DFT results

Task: estimate the r2SCAN+rVV10 result for polar orthorhombic (Pca21) Hf0.75Zr0.25O2 with Y on 12.5% of the cation sites and compensating vacancies on 3.12% of the O sites (stress-free, single Hf21Zr7Y4O62 special quasirandom structure, collective polarization reversal through the Pbcm intermediate with oxygen crossing the cation planes).
Answer: mean displacement of the anion sublattice relative to the cation sublattice 0.767 Å and path-averaged effective charge of an anion -2.01 e

Task: estimate the r2SCAN+rVV10 result for polar orthorhombic (Pca21) Hf0.75Zr0.25O2 with Gd on 12.5% of the cation sites and compensating vacancies on 3.12% of the O sites (stress-free, single Hf21Zr7Gd4O62 special quasirandom structure, collective polarization reversal through the Pbcm intermediate with oxygen crossing the cation planes).
Answer: mean displacement of the anion sublattice relative to the cation sublattice 0.760 Å and path-averaged effective charge of an anion -2.01 e

Task: estimate the r2SCAN+rVV10 result for polar orthorhombic (Pca21) HfO2 with Eu on 6.25% of the cation sites and compensating vacancies on 1.56% of the O sites (at zero stress, one Hf30Eu2O63 SQS realization, spatially uniform switching, roles of polar and spacer layers exchanged).
Answer: mean displacement of the anion sublattice relative to the cation sublattice 0.537 Å and path-averaged effective charge of an anion -1.94 e

Q: What does r2SCAN+rVV10 give for Pca2₁ HfO2 with 12.5% Ce on the cation sites (film orientation (111), biaxial strain -2%, one Hf28Ce4O64 SQS, switching path: uniform, polar ↔ spacer layer swap)?
A: The mean displacement of the anion sublattice relative to the cation sublattice is 0.550 Å and the path-averaged effective charge of an anion is -1.94 e.

Task: estimate the r2SCAN+rVV10 result for AlN (wurtzite), Mg content 4.17% and Ge content 4.17% of cation sites (σ = 0, Al44Mg2Ge2N48 SQS (one configuration), homogeneous P reversal, wurtzite → h-BN-like → inverted wurtzite).
Answer: mean displacement of the anion sublattice relative to the cation sublattice 1.183 Å and path-averaged effective charge of an anion -2.97 e

Q: What does r2SCAN+rVV10 give for ferroelectric orthorhombic HfO2 (space group Pca21) with 3.12% of the anion sites occupied by N and 3.12% by H (zero stress, Hf32O60N2H2 supercell, homogeneous switching with the polar and spacer layers exchanging roles)?
A: The mean displacement of the anion sublattice relative to the cation sublattice is 0.561 Å and the path-averaged effective charge of an anion is -1.93 e.